Computed values

* Tl2Ca8O9 (R-3m, rhombohedral): r²SCAN net magnetization 0.00 μ_B/atom
* Ba3(CN2)2Te (P-3m1): r²SCAN net magnetization 0.00 μ_B/atom
* KGdZnS3 (Cmcm, orthorhombic): PBE net magnetization 0.00 μ_B/atom
* LiMn3O6 (P21/m, monoclinic): r2SCAN+U net magnetization 0.40 μ_B/atom
* Ag2TcCl6 (R-3): r2SCAN+rVV10 net magnetization 0.00 μ_B/atom
* MgSc2S4 thiospinel: HSEsol net magnetization 0.00 μ_B/atom
* Ca3SnN (Pm-3m): PBE net magnetization 0.00 μ_B/atom
* CrAsTe (P213, cubic): PBE net magnetization 1.00 μ_B/atom